r2SCAN predicts that Sc4GaGeN in Cmcm has a CIE L* of 72, a CIELAB a* of 3, a b* value of 2 and a CIELAB chroma of 4. r²SCAN+rVV10 predicts that the lanthanum tin phosphide La5Sn2P2 in Cmce has a CIE L* of 69, a CIELAB a* of 2, a b* value of -3 and a CIELAB chroma of 4. r2SCAN gives intermetallic VFeRh2 in I4/mmm a CIE L* of 85, a CIELAB a* of 0.00, a b* value of -2 and a CIELAB chroma of 2. r2SCAN predicts that intermetallic La2RhCu4Ga3 in P-4m2 has a CIE L* of 81, a CIELAB a* of -1, a b* value of 10 and a CIELAB chroma of 10. r2SCAN predicts that intermetallic SrAg11Zn in C2/m has a CIE L* of 93, a CIELAB a* of 0.00, a b* value of 3 and a CIELAB chroma of 3. r2SCAN gives Zr6AuAl in P4/mmm a CIE L* of 81, a CIELAB a* of 1, a b* value of 6 and a CIELAB chroma of 6. r2SCAN gives ordered V2In0.5Ga0.5C in P-6m2 a CIE L* of 77, a CIELAB a* of 2, a b* value of 0.00 and a CIELAB chroma of 2. r2SCAN gives Pd2HfGa in P63/mmc a CIE L* of 65, a CIELAB a* of -2, a b* value of -13 and a CIELAB chroma of 13.